Within DFT-r2SCAN, the (010) VW₃ surface (Cmmm, orthorhombic) (8.9 Å thick film) is found to have an average DOS within approximately ±0.2 eV of the Fermi level of 0.766 states/eV per atom. ordered Sn₀.₂₅Si₀.₂₅Ge₀.₅ (R3m, rhombohedral) was studied in PBE+D3, where its average DOS within approximately ±0.2 eV of the Fermi level equals 0.046 states/eV per atom. Within DFT-PBE, the (010) TiPtCuAl₃ surface (Amm2, orthorhombic) (3.7 Å thick film) is found to have an average DOS within approximately ±0.2 eV of the Fermi level of 0.718 states/eV per atom. the (0001) dhcp lanthanum metal surface (6.1 Å thick film) was studied in DFT-PBE, where its average DOS within approximately ±0.2 eV of the Fermi level equals 1.648 states/eV per atom. A sheet of HfVTe₄ (P2/m, monoclinic) (2L) was studied in DFT (LDA), where its average DOS within approximately ±0.2 eV of the Fermi level equals 0.591 states/eV per atom, its degree of spin polarisation around EF equals 62.95 % and its largest atomic spin magnetic moment equals 1.277 μ_B. the (110) SrZn₂Ag surface (P4/mmm, tetragonal) (12.1 Å thick film) was studied in DFT-PBEsol, where its average DOS within approximately ±0.2 eV of the Fermi level equals 0.497 states/eV per atom. the (010) TiTaCoAl₃ surface (Amm2, orthorhombic) (3.7 Å thick film) was studied in DFT-PBEsol, where its average DOS within approximately ±0.2 eV of the Fermi level equals 1.033 states/eV per atom. the (010) Na₂CoRuO₄ surface (C2/m, monoclinic) (7.6 Å thick film) was studied in DFT-r2SCAN, where its average DOS within approximately ±0.2 eV of the Fermi level equals 0.192 states/eV per atom, its degree of spin polarisation around EF equals -24.61 % and its largest atomic spin magnetic moment equals 2.532 μ_B.